Calculated properties

When NiCu2Zn (space group P4/mmm) is calculated with r2SCAN, the resistivity rise at 300 K is 0.36 % per K, the resistivity at 77 K is 0.59 μΩ cm, the resistivity of 8nm wire along best of three axes at 300 K is 16 μΩ cm, the current weighted mean free path at 300 K is 30 nm, the Drude lifetime at 300 K is 34 fs and the electronic thermal conductivity by Wiedemann Franz at 300 K is 180 W/(m K).